At the PBEsol on r²SCAN geometries level, Zr at an Pd site in a-Pd80Si20 (mean over sites) (remark: not checked against measurements; a learned potential made the glass; some hops end in hardly any well; sites were chosen for an easy hop of the host's atom) shows a vacancy exchange barrier with a neighboring Pd vacancy of 0.40 eV.